First-principles data

hydroxyl-covered monoclinic HfO2(001) with a bridging OH density of 7.6 × 10¹⁴ cm⁻², Hf atom (in C7H12HfNO; bonded to O, N and 5 C, and to 3 O of the surface) of the adsorbed product of the step O-Hf(C5H5)(NMe2)2* + H2O → O-Hf(C5H5)(NMe2)(OH)* + HNMe2 (earlier: HfCp(NMe2)3 binds at O-H and loses NMe2 as HNMe2), areal coverage of 0.95 per square nanometer by PBEsol ΔSCF on r²SCAN+rVV10 geometries (remark: its lab check passed, but had no case like this; the product may have lower forms; less sure for a transition metal in a compound) => Hf 4f7/2 CLS relative to the substrate component 0.19 eV